Calculated properties

[PBE0-D3(BJ)/SMD//B3LYP-D4] H3PO4 attack on a Si(OH)3-OSi(OH)3 cluster representing SiO2 with Si–O bond rupture in aqueous medium, extra explicit waters: 6, etchant: 1 M, mechanism: associative (remark: this method missed its lab check): Gibbs free energy barrier at 25 °C (largest rise from the reactants or any preceding minimum) = 66.0 kJ/mol, log10 of the reaction rate per bond in 1/s from the Eyring equation at 25 °C with 1 M etchant = 1.2
[r2SCAN ΔSCF on HSE06 geometries] Si3N4/GaN (polar faces), Si atom (bonded to 3 N at 1.64 to 1.71 Å; 1.9 Å from the defect's centre; 4.5 Å into the amorphous Si3N4 from the interface at the N face (000-1) of GaN) at an N vacancy (charge +3; 5.3 Å into the amorphous Si3N4 from the interface at the N face (000-1) of GaN) in a stack (remark: atoms' shifts narrowly missed their lab check; one small model of the interface; includes a wider rearrangement of the stack; the frozen core made Si's shifts 12% too large in test molecules): Si 2p CLS vs. the same atom with the defect absent = 1.23 eV
[harmonic transition-state theory on rev-vdW-DF2] loss of the CH3C(O)CHC(CH2)O ligand from Ni(CH3C(O)CHC(CH2)O)* to give Ni* + CH3C(O)CHC(CH2)O* on the Al termination of Ni2Al3(10-11) (remark: this method missed its lab check on barriers; the saddle is mainly another motion than the bond's breaking): log10 of the forward rate constant in s⁻¹ at 200 °C = 4.9, log10 of the forward rate constant in s⁻¹ at 300 °C = 6.5, log10 of the forward rate constant in s⁻¹ at 400 °C = 7.7, base-10 logarithm of the per-site reverse rate constant in s⁻¹ at 300 °C and unit coverages = 0.6
[PBEsol on HSE06 geometries] tetragonal SrTiO3, substitutional chromium on the titanium site (Cr_Ti), charge 0, spin 1, about C1 symmetry, nucleus: Cr with 6 O at 1.80 to 2.01 Å, part of the defect and with the most spin (remark: transition-metal guests' couplings missed their lab check; some of the distortion may be the host's own; the orbital term is left out, and may be large): A_iso(⁵³Cr) = 25.9 MHz, b(⁵³Cr) (hyperfine convention A∥ = a_iso + 2b) = -11.5 MHz
[r2SCAN molecular dynamics] bare m-HfO2(-111) surface, one impact of a neutral 50 eV Ne atom, normal incidence, impact parameters 0.80 Å to O (1.2 Å deep) and 1.59 Å to Hf (1.2 Å deep), slab at 0 K, depth measured from the topmost host atom, positive inward (remark: one trajectory, not a mean): ΔE_pot at 16.7 fs = 15.54 eV, ΔE_pot at 22.2 fs = 13.38 eV, ΔE_pot at 93.9 fs = 26.33 eV, ΔE_pot at 212.1 fs = 24.29 eV, ΔE_pot at 327.9 fs = 22.16 eV, ΔE_pot at 513.9 fs = 14.96 eV
[harmonic transition-state theory on r2SCAN+rVV10//rev-vdW-DF2] the reaction SiClF2* → SiF2* + Cl* on Si-terminated ZrSi2(021) (axes c < a < b) (remark: the same calculation in rev-vdW-DF2 missed its lab check on barriers): log10 of the forward rate constant in s⁻¹ at 200 °C = 5.3, log10 of the forward rate constant in s⁻¹ at 300 °C = 6.5, log10 of the forward rate constant in s⁻¹ at 400 °C = 7.3, base-10 logarithm of the per-site reverse rate constant in s⁻¹ at 300 °C and unit coverages = 1.2
[r2SCAN with a full core hole] amorphous In-Ga-Zn-O (In:Ga:Zn = 1:3:6), O atom (of a hydroxyl; neighbours Zn at 1.94 Å (which has 4 O), Zn at 1.99 Å (5 O), Zn at 2.07 Å (5 O); H at 0.991 Å; 0.99 Å from the defect) at interstitial H (charge +1; as a hydroxyl; nearest metals Zn at 2.3 Å, Zn at 2.4 Å, Zn at 2.5 Å, Ga at 2.8 Å and Zn at 2.8 Å) (remark: such values missed their lab check; a learned potential made the glass): oxygen K-edge absorption threshold shift ΔE relative to the same atom in the absence of the defect = 2.24 eV, defect-induced shift of the same atom's O K-edge absorption centroid = 1.02 eV
[RPBE on rescaled r2SCAN geometries] trigonal V2N [P-31m], migration of the fluorine interstitial (remark: not checked against measurements; reaching this path from the most stable site may cost more): E_m in the (001) plane (w/o ZPE) = 0.49 eV, activation energy for migration in the (001) plane including r2SCAN zero-point energy = 0.49 eV
[HSE06 on r2SCAN geometries] Te-substituted AlSb (F-43m, 3.12% Te occupancy on the Sb site, 5.4×10²⁰ cm⁻³), neutral dopant repeated periodically, cell clamped at the dopant-free r2SCAN+rVV10 lattice, SO coupling ignored (remark: this method missed its lab check): optical effective mass of the undoped host in the rigid-band approximation at the same electron concentration = 0.405 m_e, unscreened Drude plasma frequency of the pure host with equivalent rigid-band electron doping = 1.35 eV
[HSE06] a Si dangling bond (backed by three Si) near the interface of SiO2 on Si(001) (model 3), 0.8 Å into the Si from interface 2, total charge 0, reaction: Si• + NH3 → Si-NH2 + H (remark: one path at one site in one model; the bonds that change differ from those named; the released atom ends up bonded, not free; not checked against measurements): ΔE_TS vs. DB⁰ + NH3(g) = 1.42 eV
[PBE0-D3(BJ) on r2SCAN+rVV10 geometries] CaMgSi2O6 glass, reaction Si-O + NH3 → Si-NH2 + H-O of one molecule with one Si-O bond, breaking one 1.7 Å bond, chosen for its low saddle-point energy, between an attacked Si with 5 O ligands and a leaving O linking 2 Si at an angle of 126° (remark: a learned potential made the glass): theoretical E_g(Γ) before the molecule arrives = 6.59 eV, theoretical Γ-point band gap of the supercell in the pre-reaction complex = 6.65 eV, theoretical Γ-point band gap of the cell at the transition state = 6.46 eV, theoretical Γ-point band gap of the product supercell = 6.74 eV
[DD-PBE0 on r2SCAN geometries] an extra Ir atom in amorphous GeS2, charge 0, mean over cells' lowest sites (remark: not checked against measurements; a learned potential made the glass; the guest binds to a flaw of the glass in some cells): solution energy relative to an isolated Ir atom = -6.64 eV
[r2SCAN] amorphous InGaZnO4 of low density (4.75 g/cm³), In atom (neighbours O at 2.10, 2.12, 2.13, 2.16 and 2.18 Å; nearest metal In at 2.91 Å; 6.88 Å from the defect) at interstitial H (charge 0; as a hydroxyl; nearest metals Ga at 2.4 Å, Zn at 2.6 Å, In at 2.7 Å, Ga at 3.2 Å and Zn at 3.2 Å) (remark: not checked against measurements; a learned potential made the glass; it may ionize in a larger cell; this method's Ga and In couplings were 30 to 70% too small in two measured radicals; the isotropic part lacks core polarization): isotropic part of the ¹¹⁵In hyperfine tensor = 105 MHz, principal value of A(¹¹⁵In) with the smallest magnitude = 104 MHz, middle eigenvalue of the In-115 hyperfine matrix (ordered by magnitude) = 104 MHz, ¹¹⁵In A-tensor principal value (largest by absolute value) = 106 MHz
[HSE06] substitutional lanthanum (La_Al) near the interface in an amorphous Al2O3-on-InGa3Zn2O8 stack, both layers amorphous, 0.4 Å into the amorphous InGa3Zn2O8 from interface 1, at a site bonded to 5 O, Fermi level at the VBM of amorphous InGa3Zn2O8, against double hcp La and fcc Al (remark: one site in one model; includes a wider rearrangement of the stack; not converged with the cell's size; a hybrid's energy for a metal is a doubtful reference; not checked against measurements): formation energy, charge state +2 = -2.02 eV
[r2SCAN+rVV10] rocksalt-structured ZnO with substitutional In (12.5% of cation sites) and charge-compensating cation vacancies (6.25% of cation sites), relaxed lattice parameters and positions (zero stress), one Zn39In6O48 SQS, no configurational averaging (remark: not checked against measurements): a-axis lattice parameter = 4.307 Å
[HSE06 on r2SCAN geometries] amorphous In-Ga-Zn oxide (In:Ga:Zn = 3:2:1), O atom (bonded to 3 In at 2.10 to 2.22 Å), defect-free, quenched sample 8 (remark: such values missed their lab check; a learned potential made the glass): C_Q(¹⁷O) = -4.87 MHz
[ωB97X-D3(BJ)] vapor-phase ligand-exchange reaction of Ti(N(CH3)2)4 with BCl3 to Ti(N(CH3)2)3Cl + BCl2N(CH3)2: d(Ti–Cl) of the new bond in the first product = 2.28 Å, Mayer bond order between the newly bonded Ti and Cl atoms in the first product = 0.99, q_Hirshfeld(Ti) in product 1 = 0.45 e, B–N internuclear separation for the new bond in the second-listed product = 1.39 Å, Mayer's bond order for the new boron-nitrogen bond in the second-listed product = 1.48, Hirshfeld atomic charge of B in the second reaction product = 0.16 e
[PBEsol on HSE06 geometries] 4H-SiC [P63mc], S on C's site next to vanadium (V, which isn't a vacancy) on Si's site, 4H polytype, charge 0, spin 3/2, on the quasi-cubic site of C and the quasi-cubic site of Si, about Cs symmetry, nucleus: Si with 4 C at 1.83 to 1.93 Å, 2.71 Å from the atom with the most spin, mean of 2 alike (remark: the isotropic part lacks core polarization): ²⁹Si isotropic hyperfine coupling constant = -10.7 MHz, axial component b of the ²⁹Si hyperfine tensor (A∥ = a + 2b) = -0.44 MHz
[RPBE//rev-vdW-DF2] reaction 3 Hf(N(CH3)2)3Cp(g) + 3 N2H4(g) → Hf3N4(s) + 3 CpH(g) + 9/2 C2H4(g) + 9 HCN(g) + 15 H2(g) + 2 NH3(g) (remark: this method missed its lab check, putting depositions too far uphill): reaction energy (electronic) = 13.09 eV, ΔG_rxn (200 °C, each gas at 1 bar) = -9.38 eV, ΔG_rxn (300 °C, each gas at 1 bar) = -13.15 eV, ΔG_rxn (400 °C, each gas at 1 bar) = -16.92 eV
[LAK on r2SCAN geometries] amorphous In-Ga-Zn-O (In:Ga:Zn = 2:1:3), O atom (bonded to 2 In and 3 Zn; to 1 In and 3 Zn without the defect; 3.71 Å from the defect) at an O vacancy holding one H (charge -1; as H on metal; the missing O was bonded to 1 Ga and 3 Zn; nearest metals Ga at 1.8 Å, Zn at 1.9 Å, Zn at 2.5 Å, Zn at 2.9 Å and Zn at 3.3 Å) (remark: such values missed their lab check; a learned potential made the glass; it may ionize in a larger cell; metals trap two of the electrons, and in HSE06 such forms are almost never as stable as charge +1): C_Q(¹⁷O) = 1.29 MHz
[r2SCAN+rVV10//rev-vdW-DF2] the reaction TiCl4* → TiCl3* + Cl* on Al-terminated γ-TiAl(110) precovered with 8.8 Cl per nm², 1.37 nm² cell (remark: the same calculation in rev-vdW-DF2 missed its lab check on clean surfaces' barriers; the layer has a lower arrangement that the search missed; the surface itself rearranges; the energy of spin polarization is rev-vdW-DF2's; the layer rearranges into a higher form than its reference, and a lower one may exist; the search may have missed a lower arrangement of the layer; may include a further rebuilding of the surface; the layer is metastable; only an estimate, as no saddle converged; the slab's lower magnetic state isn't used): E_TS relative to the gas-phase reactant = 1.90 eV
[HSE06 at r2SCAN's lattice] hexagonal La2O3, defect pair of substitutional nitrogen on the oxygen site and substitutional silicon on the lanthanum site (N_O–Si_La), charge -2, at a 6-fold site of O, C1 but nearly Cs symmetry, local vibrational mode: the highest of 3, mainly a stretch of Si-N (remark: its lab check passed, but had no case like this): harmonic frequency = 680 cm⁻¹
[optB88-vdW on rev-vdW-DF2 geometries] bare NiAl(110) surface, ordered monolayer of the thiol C12H26S (R-SH → RS* + ½ H2, R = dodecyl), 1-molecule cell, 4.33 molecules/nm² (remark: not checked against measurements; noisy by about 0.05 eV): work function of the bare surface = 4.92 eV
[a mean-field microkinetic model on rev-vdW-DF2 (worse than guessing on published processes)] thermal ALD of Ni on Ni(111) from Ni(tmeda)Cl2, then O3, then H2, doses: 10 Pa for 2 s then 100 Pa for 10 s then 100 Pa for 10 s, with 5 s purges, tmeda: tetramethylethylenediamine (remark: this model missed its lab check; may miss an oxide, with no Hubbard U; the model has no sink for the precursor's carbon, so any that stays limits growth; no sign that the precursor is stable; the film may be impure; by-products leave only because the model's crowding weakens their binding): T_max of the ALD window (temperature scan from 50 to 400 °C) = 400 °C
[HSE06] wurtzite AlN [P63mc], B on Al's site next to interstitial H, charge 0, spin 1/2, about Cs symmetry, nucleus: Al with 4 N at 1.87 to 1.93 Å, 3.1 Å from the atom with the most spin, mean of 2 alike (remark: this charge is never the stable one): ²⁷Al C_Q = 2.87 MHz, asymmetry parameter of the electric-field-gradient (EFG) tensor = 0.85, ∫(ρ↑ − ρ↓) dV over the atom's Voronoi cell = 0.011 electrons, s contribution to the site's PAW-sphere spin magnetisation = 0.002 electrons, atomic p spin population ρ_p (PAW sphere) = 0.002 electrons, integrated d spin density inside the atomic PAW sphere = 0.002 electrons
[r2SCAN+rVV10] clean Pd(111), C atom (in C6H14NSi; bonded to H, N and 2 C; one of 2 alike) of reacted SiH3(NiPr2) (split into C6H14NSi (on Pd) and 3 × H (on Pd)), coverage 0.95 × 10¹⁴ cm⁻² (remark: other products may be lower): C-H bond distance = 1.10 Å, C-N bond distance = 1.49 Å, C-C bond distance = 1.53 Å, height relative to the topmost heavy atom of the surface before adsorption = 4.1 Å
[ωB97M-V//ωB97X-D3(BJ)] reactant complex of the gas-phase abstraction Ti(N(CH3)2)2Cl2 + SiH3 → Ti(N(CH3)2)2Cl + SiH3Cl, doublet spin state (remark: not checked against measurements): enthalpy at 298 K with respect to the infinitely separated reactants = -13.1 kJ/mol
[rev-vdW-DF2] reaction Rh(EtCp)(chd)* → Rh(chd)* + (EtCp)* on Rh(211) precovered with 7.9 O per nm², 1.78 nm² cell, chd: 1,3-cyclohexadiene (remark: a lower path may have been missed): stretched Rh-C bond length in the TS geometry (bond breaking) = 2.86 Å, transition-state imaginary-mode wavenumber with immobile slab atoms, sign dropped = 47 cm⁻¹, net adsorbate charge at the transition state from Bader analysis = 0.42 e, ZPE correction to E_a,fwd = -0.03 eV
[DD-r2SCAN] anatase TiO2 [I41/amd], N on O's site, net spin 1 μB at charge +2 and 0 μB at charge +1, in a metastable form at charge +2 (remark: one charge is never the lowest (negative U); such barriers missed their lab check, and real ones can be far lower): electron capture barrier E_b (classical, CCD, initial charge state q = +2) = 0.00 eV, nonradiative electron capture barrier in the Marcus approximation, charge state +2 before capture = 0.00 eV
[PBEsol ΔSCF on HSE06 geometries] a-HfO2/a-InGa3Zn2O8 stack, In atom (bonded to 7 O at 2.14 to 2.50 Å; 3.0 Å from the defect's centre; 1.7 Å into the amorphous InGa3Zn2O8 from the interface) at a Ga vacancy with added 3 H (charge 0; 2.5 Å into the amorphous InGa3Zn2O8 from the interface) in a stack (remark: atoms' shifts narrowly missed their lab check; one small model of the interface): In 3d core-electron binding energy shift (ΔCEBE), zeroed at the interior average of the amorphous InGa3Zn2O8 film without the defect = 0.08 eV, ΔE_init(In 3d) relative to the mean binding energy inside defect-free a-InGa3Zn2O8 = 0.13 eV, In 3d final-state shift, referenced to the mean peak position in the interior of the pristine amorphous InGa3Zn2O8 = -0.05 eV
[r2SCAN+rVV10] Si(100)-(2×1), with one NH2 and one H on each dimer, and every NH2 on the same side of the row, etch step (*Si)2(*SiH)Si(NH2) + HCl(g) → (*Si)2SiCl(NH2) + *SiH2 (HCl breaking the Si-Si dimer bond), 1.18 nm² cell (remark: not checked against measurements): energy change on forming the product from the separated reactants = -1.10 eV
[RPBE] •Ge≡Ge3 defect near the HfO2/Ge(001) interface, 0.7 Å into the Ge from interface 2, the lower (001) face of Ge against HfO2, total charge 0, reaction: Ge-H + H′2 → Ge-H′ + HH′ (remark: one path at one site in one model; an end point may not be fully relaxed; more than one step, with one saddle converged; not checked against measurements): ΔE_TS relative to a lone neutral passivated DB and H2 gas = 1.44 eV